First-principles data

the transition state in the aqueous cleavage of the Ge-H bond of GeH(GeH3)2-H (a cluster model of germanium) by H2F3⁻ (3 further explicit waters, etchant at 1 mol/L, direct path with no adduct; at this point: Ge-F forms, Ge-H breaks and H transfer) was studied in ωB97M-V/SMD//B3LYP-D4, where its Ge–H(leaving group) Wiberg bond index equals 0.35, its IAO partial charge of the central Ge equals 0.44 e, its IAO-derived partial atomic charge on the H being displaced equals -0.24 e and its Wiberg bond order of the Ge–F bond being formed equals 0.34.
Within LDA, wurtzite-structure AlN with 8.33% of its cation sites occupied by In ((0001) film at +2% biaxial strain, one quasi-random Al44In4N48 cell) (remark: the same calculation in r2SCAN+rVV10 missed its lab check) is found to have a basal-plane high-frequency permittivity ε∞,11, 3 ∥ c of 4.73 and an optical dielectric constant along the c-axis of 4.90.
Within r2SCAN+rVV10, an inhibitor layer of imidazole (bound by imidazole → C3H3N2* + ½ H2) on bare Cu(111) (1.48 nm² cell, 0.7 molecules per nm²) is found to have a Φ of 4.08 eV.
RuO₄* → RuO₃* + O* on Ru(0001) precovered with 7.9 CO/nm² (1.02 nm² cell) was studied in r2SCAN+rVV10//rev-vdW-DF2 (remark: the same calculation in rev-vdW-DF2 missed its lab check on clean surfaces' barriers; the clean surface's value is doubtful; the top lies below the separated reactants or products), where its transition-state energy relative to that on the clean surface, both referenced to the gas phase equals 1.12 eV.